Task: estimate the GGA-PBEsol result for WMoN2 (space group Pmm2).
Answer: electronic density of states near the Fermi level (within about 0.2 eV) 0.514 states/eV per atom

Q: What does GGA-PBEsol give for Mo2Rh3 (space group P-3m1, #164) (at a pressure of 15 GPa)?
A: The electronic density of states near the Fermi level (within about 0.2 eV) is 1.236 states/eV per atom.

Q: What does WC give for alpha′-Ag3In (space group Pm-3m)?
A: The electronic density of states near the Fermi level (within about 0.2 eV) is 0.291 states/eV per atom.

Q: What does LDA give for SnWSe4 (space group P-6m2, #187) (using the SnWS4 cell parameters)?
A: The electronic density of states near the Fermi level (within about 0.2 eV) is 0.336 states/eV per atom.

Q: What does GGA-PBE give for MgZrRuIn (space group P4mm, #99) (uniaxially strained by +3% along [110], zero transverse strain)?
A: The electronic density of states near the Fermi level (within about 0.2 eV) is 0.483 states/eV per atom and the ⟨vF⟩ is 4.314 10⁵ m/s.

Task: estimate the GGA-PBE result for HfTiWN3 (space group P3m1).
Answer: electronic density of states near the Fermi level (within about 0.2 eV) 0.484 states/eV per atom

Task: estimate the LAK result for In2GaAs2Sb (space group P3m1) (on the lattice of In2GaP2Sb).
Answer: electronic density of states near the Fermi level (within about 0.2 eV) 0.044 states/eV per atom

Q: What does GGA-PBEsol give for Fe2CoNi (space group P4/mmm, #123) ((001) biaxial strain, ε = +1%)?
A: The electronic density of states near the Fermi level (within about 0.2 eV) is 1.216 states/eV per atom, the spin polarization near the Fermi level is -73.78 % and the highest spin moment of any atom is 2.790 μB.

Q: What does r²SCAN give for WMoN (space group P2/m, #10) (sheared by +3% between the [010] and [100] axes)?
A: The electronic density of states near the Fermi level (within about 0.2 eV) is 0.536 states/eV per atom, the E_strained − E_unstrained is 3.498 meV atom⁻¹ and the shear stress τ is 2.974 GPa.

Task: estimate the PW91 result for W7Nb (space group P-4m2, #115) (remark: doubtful).
Answer: electronic density of states near the Fermi level (within about 0.2 eV) 0.449 states/eV per atom

Task: estimate the LDA result for lonsdaleite-type elemental tin (remark: doubtful).
Answer: electronic density of states near the Fermi level (within about 0.2 eV) 0.064 states/eV per atom

Q: What does LDA give for ordered W0.5Mo0.5 (space group Imma, #74) (initialized in the C2/m phase)?
A: The electronic density of states near the Fermi level (within about 0.2 eV) is 0.540 states/eV per atom.